DFT results

r²SCAN shifted to the HSE06 gap predicts that Rb3Ru2O6 (R3) has a zero-frequency electronic refractive index of 2.46, an electronic part of the relative permittivity (εel) of 6.04, a refractive index at 589 nm of 1.26, a long-wavelength Δn of 1.239, a birefringence (λ = 589 nm) of 2.036 and a direct absorption onset at α = 1 μm⁻¹ of 1.58 eV.

r²SCAN gives Hf2Ga2Al3 (C2/m) a bulk modulus of 119 GPa.